Simulation summary

A substitutional Ag atom (14-fold site) in β-W (3.12% Ag) was studied in r²SCAN, where its unit-cell edge length a equals 5.056 Å, its average distance from the dopant site to its 14 nearest neighbors equals 2.947 Å and its relative variation of the volume per atom equals 0.154 %.
the Mo6NbTa5 (0 0 1) surface (space group Immm) (13.5 Å film) was studied in r²SCAN, where its surface energy σ equals 2.9 J m⁻².
Mo replacing Ta in TaLa2KO6 (space group R3) (1 in 4) was studied in r2SCAN+D3(BJ)-ATM, where its calculated largest energy gap near the Fermi level equals 2.305 eV and its calculated HOMO-LUMO gap equals 0.594 eV.
Within DD-RSH-CAM, a neutral H vacancy (12-fold site) in Ba2CdH6 (space group I4/mmm) (45-atom cell) is found to have a calculated largest energy gap near the Fermi level of 1.740 eV, a calculated HOMO-LUMO gap of 0.895 eV, a total spin moment per cell of 1 Bohr magnetons and a maximum spin magnetic moment on a single atom of 0.036 Bohr magnetons.
the Bi2Hg (10-10) surface (space group P-3m1) (15.6 Å film) was studied in r2SCAN+D3(BJ)+SOC, where its surface energy σ equals 0.5 J m⁻².
Within HSE06, Cd replacing Ga in GaZn2AgSe4 (space group Pm) (1 in 4) is found to have a calculated largest energy gap near the Fermi level of 0.730 eV and a calculated HOMO-LUMO gap of 0.000 eV.
the orthorhombic NiGe (1 0 0) surface (space group Pnma) (10.6 Å film) was studied in rev-vdW-DF2, where its D(E) averaged from about 0.2 eV below to about 0.2 eV above E_F equals 0.454 states/eV per atom.
Cu substituting for Pt in Sc3Pt2Au (space group P4/mmm) (1 in 8) was studied in GGA-PBEsol, where its D(E) averaged from about 0.4 eV below to about 0.4 eV above E_F equals 0.682 states/eV per atom.
Within PET-OMAD-S (machine-learned potential), BiSc2Se (space group R3m) is found to have a C44 of 53.90 GPa, a Voigt-Reuss-Hill Poisson ratio ν_VRH of 0.313, a longitudinal wave speed c_L in a polycrystal of 4.085 km/s, a shear sound speed (polycrystalline) of 2.131 km/s and a Debye temperature (elastic) of 250.8 K.
Within rMS-RPBEl, a neutral vacant As site (site 4 of 4) in As8Te3 (space group C2/m) (33-atom cell) (remark: doubtful: the average over energy may be far from the value at the Fermi level itself, and can even change the other way) is found to have a D(E) averaged from about 0.4 eV below to about 0.4 eV above E_F of 0.285 states/eV per atom.
Within r2SCAN+rVV10, a free-standing 2D crystal of V3Te2 (space group I4/mmm) (2 layers) is found to have a D(E) averaged from about 0.2 eV below to about 0.2 eV above E_F of 0.705 states/eV per atom.
ordered Ta0.8Nb0.2Ir (space group P4/mmm) was studied in vdW-DF-cx (remark: doubtful: it includes the strain energy of another functional's geometry), where its heat of formation equals -0.6 eV atom⁻¹.
A (010) slab of Ni5Si (about 11 Å thick, with Pt for the outermost Ni) was studied in MS1, where its calculated VBM–CBM gap equals 0.0 eV.
Within DSH, S substituting for O (2-fold site) in In2Ti2O7 (space group C2/m) (1 in 21) is found to have a calculated largest energy gap near the Fermi level of 4.496 eV and a calculated HOMO-LUMO gap of 4.496 eV.
Within r2SCAN+D4, a neutral vacant Te site (site 1 of 6) in Hg7SeTe6 (space group Cm) (42-atom cell, from the pure elements) (remark: doubtful: it includes the strain energy of another functional's geometry) is found to have a formation enthalpy of 1.8 eV.
A (10-11) slab of Al (about 11 Å thick, with Co for the outermost Al) was studied in HSE06, where its D(E) averaged from about 0.2 eV below to about 0.2 eV above E_F equals 0.323 states/eV per atom.
Within GGA-PBEsol, Zn5Sc6Si (space group Cmmm) is found to have a Debye temperature (elastic) of 394.7 K.
Within HSE06, the Cu2Y3Mg4 (1 0 0) surface (space group C2/m) (7.7 Å film) is found to have a vacuum work function of 3.5 eV.
the BiScS3 (1 0 0) surface (space group P2_1/m) (12.2 Å film) was studied in optB86b-vdW, where its electron affinity (EA) equals 5.9 eV.
A neutral vacant Cd site (site 4 of 7) in HgCd7S6Te2 (space group P3m1) (48-atom cell) was studied in r²SCAN, where its average displacement of first-nearest-neighbor atoms away from the defect site equals -0.324 Å and its largest displacement magnitude among host-lattice atoms equals 0.372 Å.
Cr substituting for Si (site 3 of 3) in 6H-SiC (space group P63mc) (1 in 24) was studied in r2SCAN+rVV10, where its ΔE_sub equals 2.5 eV.
Within r²SCAN, V2Mg3O8 (space group R-3m) is found to have an average volume per atom of 11 Å³ per atom.
Within MACE-MPA-0 (machine-learned potential), ordered VSe0.75S1.25 (space group Cm) (remark: doubtful: it includes the strain energy of another functional's geometry) is found to have a heat of formation of -0.8 eV atom⁻¹.
Neutral Sn on the Sb site in SnAuSb (space group P3m1) (27-atom cell) was studied in r²SCAN (remark: doubtful), where its D(E) averaged from about 0.4 eV below to about 0.4 eV above E_F equals 0.500 states/eV per atom.
Within HSE12, a sheet of Hf2STe3 (space group C2/m) (2 layers) (remark: doubtful) is found to have a calculated smallest direct gap of 0.366 eV.
A neutral vacant C site in GaHf4C2Se (space group P-6m2) (32-atom cell) was studied in r2SCAN+D3(BJ)-ATM, where its D(E) averaged from about 0.4 eV below to about 0.4 eV above E_F equals 0.309 states/eV per atom.
Ga replacing Al in delafossite AlAgO2 (space group R-3m) (1 in 7) was studied in HSE06 (remark: doubtful: it includes the strain energy of another functional's geometry), where its ΔE_sub equals 3.0 eV.
Within r2SCAN+D3(BJ), Hf6Te7Se5 (space group Pm) is found to have an average distance between Se and its 3 nearest neighbours of 2.673 Å and an average distance between Te and its 3 nearest neighbours of 2.872 Å.
V3PdCu (space group I4mm) was studied in MACE-MPA-0 (machine-learned potential), where its heat of formation equals -0.1 eV atom⁻¹.
The neutral Ga self-interstitial in AlGa8Pd6 (space group R-3) (30-atom cell) was studied in r2SCAN+SOC, where its D(E) averaged from about 0.4 eV below to about 0.4 eV above E_F equals 0.248 states/eV per atom.
Ru replacing Ge in hexagonal GeSb4Te7 (space group P-3m1) (1 in 4) was studied in rev-vdW-DF2, where its ΔE_sub equals 1.3 eV.
The (110) surface of Si2C (space group I41/amd) (8.0 Å film) was studied in HSE06, where its D(E) averaged from about 0.2 eV below to about 0.2 eV above E_F equals 0.099 states/eV per atom.